Simulation summary

Within r2SCAN, hcp lanthanum metal (+3% (0001) biaxial strain, out-of-plane dimension fixed) is found to have a density of states within about 0.2 eV of the Fermi level of 1.549 states/eV per atom. Within LDA, ZnGeSe₂ (P4mm) is found to have a density of states within about 0.2 eV of the Fermi level of 0.247 states/eV per atom and a mean Fermi velocity of 5.588 10⁵ m/s. Within PBE+D3, elemental selenium (Pbam) is found to have a density of states within about 0.2 eV of the Fermi level of 0.508 states/eV per atom and an energy relative to the P3221 structure of 126.0 meV/atom. nickel disilicide (Fm3̄m) (under an applied pressure of 1.5 GPa) was studied in revPBE, where its density of states within about 0.2 eV of the Fermi level equals 0.294 states/eV per atom and its mean Fermi velocity equals 6.729 10⁵ m/s.